compound, symmetry, method, remark, energy of mixing from PbClI and SnClI in the C2/m structure [meV/atom]
Sn3PbCl4I4, "P1, #1", HSE, doubtful: it includes the strain energy of another functional's geometry, 1.056